DFT results

Ga6AsN5 (space group P31m) by GGA-PBEsol => average electron effective mass 0.13 m₀
Zn2SiF8 (space group C2/m) by r2SCAN+D3(BJ) => average electron effective mass 0.52 m₀